Compound & Symmetry & Theory & Result & experiment \\
\hline
rhombohedral CrB$_2$ & No. 166 & r2SCAN & theoretical density 5.26 g cm⁻³; energy above the convex hull of competing phases 13 meV per atom; atomisation energy per atom 5.63 eV per atom; density of states at the Fermi level 0.33 per eV per atom & CrB2 (P6/mmm): density 5.2 g/cm³ \\
KNdGeS4 & P21 & HSEsol & theoretical density 3.52 g cm⁻³; energy above the convex hull of competing phases -32 meV per atom & - \\